DFT results

Task: estimate the PBEsol ΔSCF on r2SCAN+rVV10 geometries result for a Cl atom (bonded to Si; Cl-Si 2.16 Å) of intact adsorbed Si2Cl6 on bare monoclinic HfO2(001) (coverage 0.95 per nm²) (remark: not checked against measurements; the surface is metastable, as it has a lower form; at best metastable, as a reacted form is lower).
Answer: Cl 2p3/2 binding energy shift relative to Cl bonded to Si in gas-phase Si<sub>2</sub>Cl<sub>6</sub> -2.90 eV